First-principles data

revTPSS gives γ-P3N5 (space group Imm2, orthorhombic) (-1.2% biaxial strain parallel to (001)) a reciprocal of the direction-averaged inverse hole effective mass of 1.005 m_0.